Calculated properties

With rev-vdW-DF2//r2SCAN+rVV10, we obtain for tetrakis(dimethylamido)hafnium adsorbed on a full inhibitor layer of methanesulfonic acid (bound by MeSO3H + OH* → CH3SO3* + H2O; 3.4 per nm²), less one molecule per cell, on amorphous SiO2 with 4.1 OH per nm² (1.45 nm² cell) (remark: not checked against measurements; one patch of a glass that a learned potential made; the slab has a lower form) an energy of molecular adsorption, with negative values meaning bound of -0.66 eV.
With rev-vdW-DF2//r2SCAN+rVV10, we obtain for butyltrihydroxysilane adsorbed on a-Si3N4 slab terminated by NH2 (4.3 nm⁻²) and NH (4.3 nm⁻²) (1.16 nm² surface unit cell) (remark: not checked against measurements; one patch of a glass that a learned potential made; the slab has a lower form) an energy of molecular adsorption, with negative values meaning bound of -1.32 eV.
Calculations on bis(ethylbenzene)molybdenum adsorbed on a full inhibitor layer of trimethoxy(propyl)silane (bound by Si(nPr)(OMe)3 → SiC5H13O2* + CH2O* + ½ H2; 2.0 per nm²), less one molecule per cell, on bare W(110) surface (1.48 nm² surface unit cell) with optB88-vdW//r2SCAN+rVV10 (remark: not checked against measurements; the reference layer relaxed to a lower form) yield an energy of molecular adsorption, with negative values meaning bound of -1.08 eV.
Calculations on bis(tert-butylimido)bis(dimethylamido)molybdenum adsorbed on a full inhibitor layer of acetylacetone (enol) (bound by Hacac → C5H7O2* + ½ H2; 3.4 per nm²) on clean TiN(100) surface (1.78 nm² surface unit cell) with optB88-vdW//r2SCAN+rVV10 (remark: not checked against measurements; its electronic state is in doubt) yield an energy of molecular adsorption, with negative values meaning bound of -1.05 eV.
With r2SCAN+rVV10, we obtain for RuO4 adsorbed on a full inhibitor layer of trimethylamine (bound by NMe3 → C3H8N* + ½ H2; 3.2 per nm²), less one molecule per cell, on bare Ru(0001) surface (1.57 nm² surface unit cell) (remark: not checked against measurements) an energy of molecular adsorption, with negative values meaning bound of -4.82 eV.
Calculations on AlCl3 adsorbed on a full inhibitor layer of butanethiol (bound by BuSH → C4H9S* + ½ H2; 6.1 per nm²) on bare Cu(111) (1.48 nm² cell) with rev-vdW-DF2//r2SCAN+rVV10 (remark: not checked against measurements) yield an energy of molecular adsorption, with negative values meaning bound of -0.38 eV.
With r2SCAN+rVV10, we obtain for bis(tert-butylimido)bis(dimethylamido)molybdenum adsorbed on bare Pt(111) surface (1.07 nm² surface unit cell) (remark: its electronic state is in doubt) an energy of molecular adsorption, with negative values meaning bound of -3.85 eV.
With HSE06-D3(BJ)//r2SCAN+rVV10, we obtain for HfCl4 adsorbed on a full inhibitor layer of trimethoxy(phenyl)silane (bound by SiPh(OMe)3 + H* → SiC8H11O2* + CH4O; 2.5 per nm²), less one molecule per cell, on OH-terminated amorphous HfO2 (6.7 OH nm⁻²) (1.19 nm² surface unit cell) (remark: not checked against measurements; includes a rearrangement of the surface; one patch of a glass that a learned potential made; the reference layer relaxed to a lower form) an energy of molecular adsorption, with negative values meaning bound of -2.60 eV.